First-principles data

Compound  System  Functional  Remark  ΔE$_{B}$(Zn 1s, initial state) with respect to the pristine-film Zn average [eV]  Defect-induced initial-state shift in the Zn 1s binding energy of the same atom [eV]
a-InGaZnO$_{4}$  Zn atom (bonded to 4 O and 1 H; to 4 O without the defect; 2.12 Å from the defect) at interstitial H (charge -1; as H on metal; nearest metals In at 1.9 Å, Zn at 2.1 Å, Ga at 2.1 Å, Zn at 2.3 Å and In at 3.1 Å)  r²SCAN  not checked against measurements; a learned potential made the glass; usually not the lowest form at this charge; without the cell's charged background, about 0.2 eV higher per unit of positive charge; with the core hole its sign may differ  -0.32  -0.06